Compound, System, Theory, Remark, C IAO charge (ground state) [e]
4H-SiC/SiO2 heterostructure formed on the polar faces (model no. 4), C atom (bonded to 3 Si at 1.78 to 1.79 Å; 0.0 Å from the defect's centre; 0.9 Å into the 4H-SiC from the interface at the C face (000-1) of 4H-SiC) at a C dangling bond (backed by three Si) (charge -1; 0.9 Å into the 4H-SiC from the interface at the C face (000-1) of 4H-SiC) in a stack, HSE, one small model of the interface, -1.20